r2SCAN gives Mg in fcc Cu (at the Σ3 (112)[1-10] STGB) (Cu-site substitution, solute areal density 6.39 nm⁻²) (remark: the solute changed the boundary's structure) a closest Mg-Cu approach of 2.51 Å, a minimum Mg-Mg distance of 2.53 Å, a q_Bader(Mg solute) of 1.53 e and an expansion normal to the boundary relative to the clean boundary of 0.27 Å.